Simulation summary

Q: What does r²SCAN + Landauer transport give for the C11b-MoSi2(110)/O (7.1 nm⁻²)/C11b-MoSi2(110) stack (listed from the bottom up, close-packed rows parallel) (remark: this method missed its lab check on sharp joins of pure metals; an idealized interface; sensitive to the cell, as the crystal has few channels; a lower structure may exist)?
A: The area-specific resistance is 16.6 fΩ m², the mean electron reflection probability is 65.3 % and the ballistic Landauer conductance per unit area is 0.03925 ×10¹⁵ S/m².

Q: What does r²SCAN ΔSCF give for an In atom (with a share of the trapped electrons; neighbours O at 2.09, 2.27 and 2.37 Å; nearest metal Zn at 2.74 Å; 2.63 Å from the defect) at interstitial H (charge -1; as a hydroxyl; nearest metals Zn at 2.5 Å, Zn at 2.5 Å, In at 2.6 Å, In at 2.9 Å and In at 3.0 Å) in non-crystalline In–Ga–Zn oxide with [In]:[Ga]:[Zn] = 4:2:3 (remark: not checked against measurements; a learned potential made the glass; it may ionize in a larger cell; metals trap two of the electrons, and in HSE06 such forms are almost never as stable as charge +1; without the cell's charged background, about 0.2 eV higher per unit of positive charge)?
A: The In 3d binding energy relative to the average for indium in the defect-free film is -0.41 eV.

Q: What does transition-state theory on optB88-vdW//r²SCAN+rVV10 give for the reaction [C5H14NSi]* + GaCl3 → Cl* + [C5H14NSi]GaCl2* at a full inhibitor layer of (dimethylamino)trimethylsilane (bound by SiMe3(NMe2) → SiC5H14N* + ½ H2; 2.0 per nm²) on clean Mo(110) (1.54 nm² cell, gas at 10 Pa) (remark: not checked against measurements; an upper limit; other bonds change too; with estimated vibrations)?
A: The lg(r_net / s⁻¹) per site, competing pathways excluded, T = 150 °C is 4.3, the lg(r_net / s⁻¹) per site, competing pathways excluded, T = 250 °C is 4.2 and the lg(r_net / s⁻¹) per site, competing pathways excluded, T = 350 °C is 4.2.

Q: What does r²SCAN-D4//ωB97X-D3(BJ) give for the gas-phase dissociative ionization e⁻ + HfF4(NHMe2) → HfF4 + HNMe2⁺ + 2 e⁻ (remark: not checked against measurements)?
A: The thermodynamic threshold energy at 0 K is 9.13 eV.

Task: estimate the scalar-relativistic r²SCAN result for an isolated neutral Co–Au atom pair (lowest electronic state found, classical scattering by the repulsive part of the potential, by centre-of-mass energy) (remark: not checked against measurements).
Answer: transport cross section at 100 eV 4.39 Å², transport cross section at 300 eV 2.81 Å², transport cross section at 1000 eV 1.61 Å² and transport cross section at 3000 eV 0.905 Å²

Q: What does ωB97M-V/SMD//B3LYP-D4 with 12 explicit outer waters give for the solution equilibrium [Ce(H2O)8]^3+ + HO2^- <=> [Ce(HO2)(H2O)6]^2+ + 2 H2O with water as the solvent (ligand, in any protonation state: peroxide) (remark: this method missed its lab check; the method's mean absolute error on like measurements is 1.8 log units)?
A: The log₁₀ K_bind (25 °C) is 5.6 and the ΔG° of reaction at 25 °C is -31.9 kJ mol⁻¹.

Task: estimate the LAK on r²SCAN geometries result for an In atom (with a share of the trapped electrons; neighbours O at 2.12, 2.33 and 2.40 Å; H at 2.43 Å; nearest metal In at 2.84 Å; 1.89 Å from the defect) at an O vacancy holding one H (charge -1; as H on metal; the missing O was bonded to 3 In and 1 Zn; nearest metals In at 1.9 Å, Zn at 2.3 Å, In at 2.3 Å, In at 2.5 Å and In at 3.7 Å) in non-crystalline In–Ga–Zn oxide with [In]:[Ga]:[Zn] = 5:1:3 (remark: such values missed their lab check, which had only other elements; a learned potential made the glass; it may ionize in a larger cell; metals trap two of the electrons, and in HSE06 such forms are almost never as stable as charge +1).
Answer: C_Q (e²qQ/h) of ¹¹⁵In -420 MHz and quadrupolar asymmetry parameter η_Q 0.55

Q: What does harmonic transition-state theory on RPBE//rev-vdW-DF2 give for the reaction Cu(Cp)* + H* → Cu* + CpH* on Al-terminated θ-CuAl2(001) (remark: the surface itself rearranges; the saddle is only one stage's, and another may be higher; DFT didn't follow the whole path)?
A: The log10(k_rev/s⁻¹) at 300 °C, per site at unit coverages is 6.0.

Task: estimate the r²SCAN+rVV10 result for wurtzite AlN with Sr on 4.17% of the cation sites and Zr on 4.17% of the cation sites (stress-free, one quasi-random Al44Sr2Zr2N48 cell).
Answer: mean in-plane Born effective charge of N (plane normal to c) -2.60 e and average Born effective charge of N, ∥ c -2.76 e

Q: What does DFT-r2SCAN give for substitutional Si on the Rh sublattice paired with a single Rh vacancy in Rh2Si (space group Pnma) (remark: not checked against measurements)?
A: The migration volume along b is 0.6 Å³, the Vineyard attempt frequency along b is 12 THz and the absolute value of the imaginary vibrational frequency of the transition state for the hop along b is 2.3 THz.

Q: What does r²SCAN+rVV10 give for polar o-ZrO2 with 6.25% of the cations replaced by Al and 1.56% of the O sites left vacant as compensation ((111) film at -1% biaxial strain, one quasi-random Zr30Al2O63 cell, lowest unconstrained path found for polarization reversal in 32 formula units) (remark: not checked against measurements; the polar phase is strongly distorted)?
A: The energy barrier for polarization reversal is 16.8 meV per formula unit.

Q: What does rev-vdW-DF2 give for the reaction between the adsorbates Ti(N(CH3)2)2Cl2 and Al(C2H5)2 that leaves Ti(N(CH3)2)2Cl and Al(C2H5)2Cl bound to the aluminum-terminated (110) face of Al3Ti (remark: this method missed its lab check)?
A: The E_act vs. separately adsorbed reactants is 0.63 eV.

Task: estimate the PBEsol ΔSCF on r²SCAN+rVV10 geometries result for an F atom (bonded to Ta; F-Ta 1.84 Å) of intact adsorbed TaF5 on bare Cu(111) (coverage 1.14 per nm²) (remark: its lab check passed, but had no case like this; a charge-transfer final state, so the main line may lie higher).
Answer: fluorine 1s electron binding energy below the Fermi level after calibration against a single experimental peak 685.60 eV

Q: What does harmonic transition-state theory on RPBE//rev-vdW-DF2 give for the reaction Ru(PhEt)(chd)* → Ru(cyclo[C(CHCH3)CHCHCHCHCH])(chd)* + H* on Ru(0001) precovered with 10.1 H per nm² (1.59 nm² cell, PhEt: ethylbenzene, chd: 1,3-cyclohexadiene) (remark: the search may have missed a lower arrangement of the layer; may be too fast, as any rise to the separated fragments isn't counted; the reactant is unbound in this method, so this means little)?
A: The decadic logarithm of the forward rate coefficient in s⁻¹ at 200 °C is 8.7, the decadic logarithm of the forward rate coefficient in s⁻¹ at 300 °C is 9.4 and the decadic logarithm of the forward rate coefficient in s⁻¹ at 400 °C is 10.0.

Task: estimate the DFT (LDA) result for a (001)-oriented anatase TiO2/GeO2 superlattice (3 and 1 cation planes in turn, stress-free) (remark: not checked against measurements).
Answer: energy relative to 0.75 anatase TiO2 + 0.25 rutile GeO2 97.5 meV per formula unit

Task: estimate the r²SCAN+rVV10 on rescaled rev-vdW-DF2 geometries result for atomic C on the Nb(110) surface (1.6 C atoms/nm², most stable site) (remark: the same calculation in rev-vdW-DF2 missed its lab check on pure metals).
Answer: C adsorption energy relative to gas-phase CH4 − 2 H2 (negative = exothermic) 0.30 eV